| Compound | Symmetry | Case | Method | Remark | Result |
|---|---|---|---|---|---|
| HfTaNb2Ni4Si8 | I4mm | spins ferromagnetic | PBEsol | - | ΔEf -0.65 eV atom⁻¹ |
| Al3ZnAsTe4 | P1, #1 | - | PET-OMAD-S (machine-learned potential) | without LO-TO splitting | highest optical phonon frequency at Γ 355 1/cm |